amorphous InGaZnO4 quenched at 3 K/ps, O atom (bonded to 1 In and 2 Ga; 3.11 Å from the defect) at an O vacancy holding one H (charge +1; as H on metal; the missing O was bonded to 3 In; nearest metals In at 1.9 Å, In at 2.2 Å, In at 2.3 Å, Ga at 2.9 Å and Ga at 3.5 Å); LAK on r2SCAN geometries (remark: such values missed their lab check; a learned potential made the glass); electric quadrupole coupling constant C_Q of the O-17 nucleus: 4.71 MHz